HSE run on rhombohedral LAO [R-3c], oxygen vacancy, total magnetic moment 1 μB for q = +1 and 0 μB for q = 0 (remark: such energies were too low in their lab check) finished: E_em for electron capture at q = +1 (vertical, if radiative) = 0.53 eV, vertical electron photoionization energy of the defect in charge state 0 = 2.63 eV, classical (Franck-Condon) emission energy for radiative hole capture at charge 0 = 2.84 eV, Franck-Condon photoionization energy for hole release from charge +1 = 4.93 eV
r²SCAN run on amorphous In-Ga-Zn-O (In:Ga:Zn = 1:1:2), O atom (bonded to 2 In and 1 Ga; 3.49 Å from the defect) at an O vacancy (charge 0; the missing O was bonded to 1 In, 1 Ga and 2 Zn; nearest metals Ga at 1.6 Å, In at 1.6 Å, Zn at 2.7 Å, Zn at 2.9 Å and Ga at 3.1 Å) (remark: such values missed their lab check; a learned potential made the glass; the sign means little, as η is near 1) finished: ¹⁷O quadrupole coupling constant (C_Q) = 4.12 MHz, asymmetry parameter η of the electric field gradient tensor = 0.98
r2SCAN with HSE06 band edges run on α-aluminium fluoride, sulfur substitutional on fluorine (remark: an unsure finite-size correction; the host's gap may be too narrow; this method missed its lab check) finished: transition level (+3/+1) above E_v = 2.85 eV, transition level (+3/+1) below E_c = 7.66 eV
ωB97X-D3(BJ) run on saddle point for the gas-phase RuOF4 + SiH2Cl2 → RuH(O)F3 + SiHCl2F ligand-exchange reaction, reaction path with 2S+1 = 1 finished: interatomic distance R(Ru-F) of the cleaving bond = 1.98 angstrom, order of the breaking ruthenium-fluorine bond from Mayer analysis = 0.49, interatomic distance R(Si-H) of the cleaving bond = 1.56 angstrom, order of the breaking silicon-hydrogen bond from Mayer analysis = 0.56, r_Ru–H (forming bond) = 1.88 angstrom, MBO of the forming Ru–H bond = 0.36
r2SCAN+rVV10//rev-vdW-DF2 run on MoI4* + SiH3* → MoI3* + SiH3I* on the Mo/Si-terminated tetragonal MoSi2(110) surface (remark: this method puts whole depositions too far uphill) finished: reaction energy E_rxn, non-interacting separate adsorbates = 0.52 eV
PBEsol ΔSCF on r2SCAN+rVV10 geometries run on bare (100) face of TiN, C atom (in C2H6N; bonded to 3 H and N; one of 2 alike) of the adsorbed product of the step Sn(NMe2)4 → Sn(NMe2)3* + NMe2*, 0.86 nm⁻² coverage (remark: not checked against measurements; the product may have lower forms; the hole is probably overscreened in this small cell) finished: vacuum-referenced C 1s binding-energy shift (using the adsorbate-free surface work function) relative to C bonded to 3 H and N in gaseous Sn(NMe2)4 = -2.02 eV
HSE run on α-aluminum oxide, sodium substitutional on aluminum, charge +1, spin 3/2, about C3 symmetry, nucleus: O with 3 Al at 1.86 to 1.96 Å and 1 Na at 2.12 Å, with the most spin, mean of 3 alike (remark: the ground state is unsure) finished: oxygen-17 hyperfine interaction tensor eigenvalue closest to zero = 16.8 MHz, intermediate-magnitude principal value of the ¹⁷O hyperfine tensor = 16.9 MHz, largest-magnitude principal value of the ¹⁷O hyperfine tensor = -83.8 MHz, core-polarization contribution to the ¹⁷O isotropic hyperfine coupling constant = 28.1 MHz
GGA-PBEsol run on (0001)-oriented hexagonal La2O3 with a hydroxylated surface (OH coverage: 10.0 nm⁻²), band of the bend of OH bonded to three La (mixed with the bend of OH bonded to Hf and two La; the 3rd highest in wavenumber of 3 such; 6 modes per cell) at the reacting site after the step O-H* + HfCl4 → O-HfCl3* + HCl, simulation cell of 1.2 nm² (remark: such values missed their lab check in r2SCAN+rVV10; one of several forms of this termination; the product may have lower forms; less sure, as it couples to atoms that were held) finished: intensity-weighted mean harmonic frequency = 521 cm⁻¹